DFT results

compound	symmetry	case	functional	remark	result
trigonal Ge₃Sn₄C₅	P3m1	-	DFT-r2SCAN	-	atomic volume 16.4 Å3/atom
Co2Ir4GaAl	P4/mmm	-	r²SCAN+rVV10	-	longitudinal sound velocity v_l (polycrystalline) 5.118 km/s; speed of sound (shear waves, polycrystal) 2.620 km/s; elastic Debye temperature θ_D 369.9 K
monoclinic ScC₂	C2/m	-	PET-OMat-S (machine-learned potential)	-	shear modulus (VRH average) 55.03 GPa; polycrystalline Young's modulus (Hill) 138.9 GPa; ν (Hill average) 0.262; longitudinal sound velocity v_l (polycrystalline) 7.175 km/s; speed of sound (shear waves, polycrystal) 4.074 km/s; elastic Debye temperature θ_D 597.1 K
orthorhombic ordered Mg₀.₇₅Zn₀.₂₅O	Pmmm	+2% biaxial strain in the (100) plane	DFT-PBEsol	without LO-TO splitting	top zone-centre optical mode 554 cm-1
monoclinic CH₇N₇O₄	Pc	+3.6% biaxial strain in the (001) plane, other dimensions held	r²SCAN+D3(BJ)	doubtful	electron effective mass m* 7.33 m0
FeCo4Sn5	P4/mmm	-	DFT-PBEsol	-	mass per unit volume 9.810 g/cm^3; mean nearest-neighbour distance 2.678 Å; unit cell dimension a 3.114 Å; c-axis length 15.45 Å; mean distance between the tin site and the 8 closest atoms 2.690 Å
MgSn3C4N8	R-3m	-	DFT-PBEsol	-	hole eff. mass (directional harmonic avg.) 0.505 m0; shear modulus (VRH average) 24.86 GPa; polycrystalline Young's modulus (Hill) 66.76 GPa; C11 88.63 GPa; C12 40.57 GPa
Hg3GeO4	P1	-	HLE17	-	median photon energy of the optical transitions 5.327 eV
tetragonal Li₁₀Zn₄O₉	P4₂/nmc	-	DD-RSH-CAM	-	calculated E_g^dir 6.164 eV
orthorhombic GeSc₂S₄	Cccm	-	DFT-PBEsol	doubtful: it relaxed to a cell whose proportions differ from the given one's by over 8%	hole eff. mass (directional harmonic avg.) 0.382 m0; energy relative to the ordered I4̄m2 structure 11.33 meV per atom
monoclinic Pt₂AuCu₂Pd₃	C2/m	+3.6% uniaxial strain along [010], other dimensions held	DFT-r2SCAN	-	mean nearest-neighbour distance 2.721 Å; shortest Pd–X distance (X in the first shell) 2.721 Å; maximum first-shell bond length around palladium 2.799 Å
orthorhombic BaPtAl₂	Cmcm	-	HSEsol	-	mean density of states in a window of roughly ±0.2 eV centred on E_F 0.478 states/eV per atom